DFT results

[r²SCAN] Li₂CaSiO₄ (lithium calcium orthosilicate) (No. 121): bulk modulus of elasticity = 103 GPa, shear modulus G = 60 GPa, Young's modulus E = 151 GPa
[r²SCAN] Li₃WO₃N (No. 186): bulk modulus of elasticity = 61 GPa, shear modulus G = 33 GPa, Young's modulus E = 83 GPa
[r²SCAN] ZrAuTl (No. 216): bulk modulus of elasticity = 114 GPa, shear modulus G = 47 GPa, Young's modulus E = 123 GPa
[r²SCAN] MgCu2-type BaPt₂: bulk modulus of elasticity = 116 GPa, shear modulus G = 41 GPa, Young's modulus E = 110 GPa
[r²SCAN] RhPt (No. 123): bulk modulus of elasticity = 279 GPa, shear modulus G = 115 GPa, Young's modulus E = 302 GPa
[r²SCAN] BaZn₂Ge₂O₇ (No. 63): bulk modulus of elasticity = 90 GPa, shear modulus G = 25 GPa, Young's modulus E = 69 GPa
[r2SCAN+rVV10] NaAlI₄ (sodium aluminum iodide) (No. 82): bulk modulus of elasticity = 7 GPa, shear modulus G = 2 GPa, Young's modulus E = 4 GPa
[r²SCAN] RaTe2O5 (P212121): bulk modulus of elasticity = 35 GPa, shear modulus G = 17 GPa, Young's modulus E = 44 GPa
[r²SCAN] LiMg4In (Amm2): bulk modulus of elasticity = 38 GPa, shear modulus G = 22 GPa, Young's modulus E = 54 GPa